Compound	Space group	Theory	Density of electronic states g(E) within roughly 0.2 eV on either side of the Fermi level [states/eV per atom]
Ti3MoN2 (titanium molybdenum nitride)	Imm2	LDA	0.662